DFT results

According to DFT-r2SCAN, a (100) slab of orthorhombic palladium selenide (Pd7Se4) (space group P2_12_12) (outermost layer Pd, subsurface Se) has a surface energy of 1.0 J m⁻².